DFT results

formula; space group; functional; remark; E_f [eV/atom]
SiSe; Cmc2_1, no. 36; HSE06; doubtful: it includes the strain energy of another functional's geometry; -0.34
HgGeTe; P3m1, no. 156; LDA; -; -0.02